DFT results

Formula & Case & Functional & Remark & Result \\
\hline
α-cristobalite SiO2(101) with 4.9 single silanols per nm² & band of the O-H stretch of OH bonded to Hf (one mode per cell) at the reacting site after the step O-HfCl3* + H2O → O-HfCl2(OH)* + HCl (earlier: HfCl4 binds at O-H and loses Cl as HCl), 1.6 nm² cell & rev-vdW-DF2 & such values missed their lab check in r2SCAN+rVV10; the product may have lower forms & wave number (harmonic) 3683 cm^-1 \\
otherwise hydrogen-terminated Si(110) surface & band of the bend of SiH bonded to three Si (2 modes per cell) at the reacting site after the step NH3(g) → NH2* + H* (at two bonded surface atoms (bare Si and bare Si)), 1.3 nm² surface cell & rev-vdW-DF2 & the product may have lower forms & intensity-weighted band centre (harmonic) 605 cm^-1 \\